{"compound": "bixbyite indium sesquioxide", "space_group": "Ia-3, No. 206", "system": "Pt_In, In position of site symmetry S6, defect charge +1", "method": "r²SCAN", "Pt–O distance to the 6 nearest O neighbors [angstrom]": 2.05, "harmonic platinum–oxygen stretch constant for the 6 closest oxygen atoms [eV/Å²]": 9.6}